{"compound": "free-standing rutile (P42/mnm) TiO2(110) slab with 4 cation layers", "system": "2×1 cell, with 1 × (O replaced by 2 F) on each face per 38 Å² cell", "method": "HSE06 on r2SCAN+rVV10 geometries", "remark": "not checked against measurements; these methods wrongly put other TiO2 phases below rutile", "energy relative to the bulk rutile (P42/mnm) phase and free HF and H2O at 0 K [meV per cation]": -25.1}